{"compound": "MoCuZn₂", "space_group": "P4/mmm, no. 123", "method": "PET-OMAD-S (machine-learned potential)", "Voigt–Reuss–Hill shear modulus [GPa]": 42.46, "Young's modulus (Voigt–Reuss–Hill average) [GPa]": 116.9, "elastic stiffness coefficient c11 [GPa]": 245.7, "elastic stiffness coefficient c12 [GPa]": 108.9, "elastic stiffness coefficient c13 [GPa]": 139.8, "elastic stiffness coefficient c33 [GPa]": 168.4}
{"compound": "Li₂InAlSeS₃", "space_group": "P1, no. 1", "method": "MACE-MPA-0 (machine-learned potential)", "Voigt–Reuss–Hill shear modulus [GPa]": 20.07, "Young's modulus (Voigt–Reuss–Hill average) [GPa]": 51.42, "highest phonon frequency at q = 0 for the cell used in the calculation [cm⁻¹]": 403.9, "mixing enthalpy with respect to I-4 Li₂InAlSe₄ and I-4 Li₂InAlS₄ [meV per atom]": 5.130, "Poisson's ratio from the Hill-averaged bulk and shear moduli": 0.281, "vL (polycrystal) [km s⁻¹]": 4.651}
{"compound": "HfSi₂GeO₈", "space_group": "Immm, no. 71", "method": "PET-MAD-S 1.6+D3(BJ) (machine-learned potential)", "Voigt–Reuss–Hill shear modulus [GPa]": 150.6, "Young's modulus (Voigt–Reuss–Hill average) [GPa]": 379.3, "Poisson's ratio from the Hill-averaged bulk and shear moduli": 0.260, "vL (polycrystal) [km s⁻¹]": 8.464, "polycrystalline transverse sound velocity [km s⁻¹]": 4.824, "θD from the mean sound velocity [K]": 758.8}
{"compound": "Sr₄Au₂N", "space_group": "I4/mmm, no. 139", "method": "PET-OMat-S (machine-learned potential)", "Voigt–Reuss–Hill shear modulus [GPa]": 16.07, "Young's modulus (Voigt–Reuss–Hill average) [GPa]": 41.97, "elastic stiffness coefficient c11 [GPa]": 67.46, "elastic stiffness coefficient c12 [GPa]": 14.24, "elastic stiffness coefficient c13 [GPa]": 24.22, "elastic stiffness coefficient c33 [GPa]": 64.07}
{"compound": "Mg₂ScNi₃", "space_group": "P4/mmm, no. 123", "method": "MACE-MPA-0 (machine-learned potential)", "Voigt–Reuss–Hill shear modulus [GPa]": 41.11, "Young's modulus (Voigt–Reuss–Hill average) [GPa]": 106.9, "elastic stiffness coefficient c11 [GPa]": 126.5, "elastic stiffness coefficient c12 [GPa]": 78.37, "elastic stiffness coefficient c13 [GPa]": 68.11, "elastic stiffness coefficient c33 [GPa]": 120.0}
{"compound": "YInSe₂", "space_group": "R-3m, no. 166", "method": "PET-OMAD-S (machine-learned potential)", "Voigt–Reuss–Hill shear modulus [GPa]": 22.76, "Young's modulus (Voigt–Reuss–Hill average) [GPa]": 57.33, "elastic stiffness coefficient c11 [GPa]": 69.24, "elastic stiffness coefficient c12 [GPa]": 20.51, "elastic stiffness coefficient c13 [GPa]": 27.05, "elastic stiffness coefficient c33 [GPa]": 70.33}
{"compound": "RuGa₂", "space_group": "P4/mmm, no. 123", "method": "PET-OMat-S (machine-learned potential)", "Voigt–Reuss–Hill shear modulus [GPa]": 63.58, "Young's modulus (Voigt–Reuss–Hill average) [GPa]": 161.7, "highest phonon frequency at q = 0 for the cell used in the calculation [cm⁻¹]": 304.4, "Poisson's ratio from the Hill-averaged bulk and shear moduli": 0.272, "vL (polycrystal) [km s⁻¹]": 5.127, "polycrystalline transverse sound velocity [km s⁻¹]": 2.870}
{"compound": "SnSiO4", "space_group": "Cmmm", "method": "r²SCAN", "Voigt–Reuss–Hill shear modulus [GPa]": 141.4, "Young's modulus (Voigt–Reuss–Hill average) [GPa]": 359.2, "Poisson's ratio from the Hill-averaged bulk and shear moduli": 0.270, "vL (polycrystal) [km s⁻¹]": 8.720, "polycrystalline transverse sound velocity [km s⁻¹]": 4.895}